Crystal, System, Functional, Remark, Electron affinity [eV]
Ge2Sb2S5, nanosheet, GGA-PBEsol, -, 4.9
Bi4S3Se3, sheet, PBE+D3, doubtful, 4.5
Pt2SnTe6, nanosheet, DFT-LDA, -, 4.6
Sb4Se3Te3, "sheet, -1.5% biaxial strain in its plane", DFT-LDA, -, 4.7